Relaxed structures from a DFT study of the gas-phase ligand exchange Sc(MeCp)3 + AlCl3 → Sc(MeCp)2Cl + Al(MeCp)Cl2

They can include metastable forms and fragments. Learned potentials proposed many of the starting structures.

A free molecule (12 C, 1 Cl, 14 H and 1 Sc atoms, singlet), relaxed in ωB97X-D3(BJ):
28
pbc="F F F"
Sc -0.138 -0.218 0.059
C 1.035 0.034 3.412
H 0.588 1.032 3.522
H 1.919 -0.026 4.069
H 0.294 -0.7 3.759
C 1.434 -0.228 1.99
C 1.884 0.735 1.049
H 1.945 1.81 1.229
C 2.265 0.063 -0.144
H 2.656 0.532 -1.047
C 2.024 -1.318 0.043
H 2.198 -2.107 -0.69
C 1.498 -1.494 1.352
H 1.204 -2.442 1.806
C -2.666 1.806 -1.245
H -2.104 2.721 -1.003
H -3.297 1.557 -0.38
H -3.322 2.035 -2.101
C -1.743 0.669 -1.58
C -0.439 0.772 -2.143
H 0.07 1.705 -2.393
C 0.066 -0.535 -2.354
H 1.039 -0.786 -2.775
C -0.902 -1.455 -1.887
H -0.811 -2.543 -1.895
C -2.019 -0.711 -1.418
H -2.925 -1.121 -0.97
Cl -1.756 0.212 1.734

The products' complex (1 Al, 18 C, 3 Cl, 21 H and 1 Sc atoms, singlet), relaxed in ωB97X-D3(BJ):
44
pbc="F F F"
Sc 0.524 1.142 -0.733
C 3.538 -0.212 0.638
H 3.214 -1.255 0.521
H 3.25 0.13 1.643
H 4.639 -0.186 0.576
C 2.95 0.66 -0.434
C 2.745 2.066 -0.36
H 2.941 2.689 0.514
C 2.308 2.523 -1.632
H 2.084 3.555 -1.898
C 2.186 1.398 -2.477
H 1.835 1.403 -3.51
C 2.58 0.25 -1.736
H 2.579 -0.78 -2.093
C -0.585 2.244 2.399
H -0.84 1.232 2.746
H 0.467 2.439 2.663
H -1.206 2.961 2.96
C -0.819 2.389 0.921
C -0.203 3.332 0.064
H 0.55 4.062 0.364
C -0.732 3.168 -1.245
H -0.463 3.749 -2.127
C -1.684 2.125 -1.197
H -2.253 1.736 -2.041
C -1.728 1.635 0.13
H -2.339 0.807 0.488
C -2.316 -2.024 2.292
H -3.204 -2.448 2.789
H -2.487 -0.947 2.156
H -1.457 -2.15 2.966
C -2.087 -2.714 0.979
C -1.329 -3.902 0.774
H -0.753 -4.427 1.537
C -1.443 -4.279 -0.594
H -0.932 -5.115 -1.067
C -2.221 -3.301 -1.253
H -2.446 -3.267 -2.318
C -2.612 -2.326 -0.281
H -3.21 -1.436 -0.476
Al -0.401 -2.281 -0.493
Cl 0.369 -0.741 1.004
Cl -0.506 -0.727 -2.172
Cl 1.496 -3.176 -0.986

An intermediate (1 Al, 18 C, 3 Cl, 21 H and 1 Sc atoms, singlet), relaxed in ωB97X-D3(BJ):
44
pbc="F F F"
Sc 0.669 -0.353 -0.321
C -3.356 -1.377 0.055
H -3.532 -1.229 1.131
H -2.784 -2.301 -0.092
H -4.342 -1.518 -0.417
C -2.692 -0.185 -0.565
C -1.684 -0.152 -1.531
H -1.232 -1.051 -1.972
C -1.635 1.186 -2.099
H -0.98 1.519 -2.902
C -2.543 1.977 -1.449
H -2.72 3.04 -1.612
C -3.181 1.173 -0.4
H -4.216 1.352 -0.076
C 3.268 1.938 0.064
H 2.611 2.789 0.289
H 4.213 2.339 -0.338
H 3.502 1.425 1.01
C 2.632 1.004 -0.928
C 2.985 -0.35 -1.148
H 3.758 -0.896 -0.61
C 2.172 -0.869 -2.187
H 2.213 -1.879 -2.594
C 1.325 0.174 -2.631
H 0.59 0.093 -3.431
C 1.598 1.323 -1.851
H 1.094 2.286 -1.919
C 0.952 -0.342 3.24
H 1.17 -0.975 4.115
H 1.779 0.375 3.13
H 0.032 0.219 3.448
C 0.801 -1.206 2.019
C -0.413 -1.663 1.45
H -1.402 -1.391 1.811
C -0.102 -2.548 0.381
H -0.814 -3.084 -0.247
C 1.303 -2.624 0.274
H 1.862 -3.221 -0.446
C 1.859 -1.781 1.272
H 2.92 -1.632 1.472
Al -2.236 1.904 1.239
Cl -0.044 1.781 0.919
Cl -2.673 3.96 1.472
Cl -2.723 0.77 2.974

The reactants' complex (1 Al, 18 C, 3 Cl, 21 H and 1 Sc atoms, singlet), relaxed in ωB97X-D3(BJ):
44
pbc="F F F"
Sc -0.242 1.032 0.111
C -2.879 -0.159 -1.85
H -3.833 0.079 -2.349
H -2.124 -0.304 -2.639
H -3.014 -1.116 -1.324
C -2.49 0.943 -0.903
C -2.687 0.966 0.501
H -3.133 0.165 1.089
C -2.205 2.199 1.007
H -2.211 2.51 2.053
C -1.714 2.953 -0.083
H -1.28 3.952 -0.03
C -1.886 2.176 -1.26
H -1.62 2.476 -2.273
C 0.976 0.706 -3.117
H 1.845 0.764 -3.792
H 0.163 1.292 -3.574
H 0.662 -0.349 -3.081
C 1.329 1.223 -1.749
C 1.128 2.535 -1.255
H 0.649 3.349 -1.799
C 1.617 2.601 0.073
H 1.598 3.477 0.722
C 2.17 1.334 0.395
H 2.663 1.069 1.327
C 1.988 0.487 -0.724
H 2.327 -0.543 -0.813
C 0.793 -2.88 -0.536
H 0.096 -2.688 -1.366
H 1.826 -2.831 -0.913
H 0.636 -3.912 -0.187
C 0.562 -1.92 0.591
C 1.51 -1.566 1.626
H 2.595 -1.603 1.479
C 0.859 -0.6 2.484
H 1.317 -0.129 3.355
C -0.466 -0.485 2.089
H -1.256 -0.01 2.669
C -0.648 -1.295 0.896
H -1.601 -1.552 0.437
Al 1.463 -3.249 2.93
Cl -0.554 -3.796 3.28
Cl 2.558 -4.72 1.849
Cl 2.514 -2.584 4.655
